| compound | case | theory | remark | XPS chemical shift ΔE$_{b}$ of the In 3d level relative to its mean in the defect-free film [eV] |
|---|---|---|---|---|
| a-InGaZnO$_{4}$ model prepared by cooling at 270 K/ps | In atom (with a share of the trapped electrons; neighbours O at 2.15, 2.20, 2.20 and 2.24 Å; nearest metal Zn at 2.83 Å; 1.75 Å from the defect) at an O vacancy (charge 0; the missing O was bonded to 1 In and 2 Zn; nearest metals Zn at 1.4 Å, In at 1.7 Å, Zn at 1.8 Å, In at 3.2 Å and Zn at 3.5 Å) | r²SCAN ΔSCF | not checked against measurements; a learned potential made the glass; the structure isn't a minimum in HSE06 | 0.12 |